| Crystal | Case | Method | Remark | Quadrupole coupling C_Q of ¹⁷O [MHz] |
|---|---|---|---|---|
| amorphous In-Zn oxide (In:Zn = 1:2) | O atom (bonded to 2 In and 2 Zn; 2.70 Å from the defect) at an O vacancy holding two H (charge 0; as two H on metals; the missing O was bonded to 2 In and 2 Zn; nearest metals Zn at 1.9 Å, In at 2.1 Å, In at 2.2 Å, Zn at 3.0 Å and Zn at 3.3 Å) | HSE06 on r²SCAN geometries | such values missed their lab check; a learned potential made the glass | 2.67 |